Calculated properties

formula  space group  theory  ΔH_f [eV/atom]
tetragonal ZrPdGa5  P4/mmm  r2SCAN  -0.4
monoclinic Sc2Mn2C3  C2/m  r2SCAN  -0.4
orthorhombic MnNiAu  Cmcm  r2SCAN  -0.2
tetragonal Ti3Ir2Ga  P4/mmm  r2SCAN  -0.8
monoclinic Y6RuSe5  C2/m  r2SCAN  -1.8
orthorhombic Zr4O  Cmce  r2SCAN  -1.2
LaGdO2I2  P4mm  r2SCAN+rVV10  -3.0
monoclinic Pd7Cu3  C2/m  r2SCAN  -0.1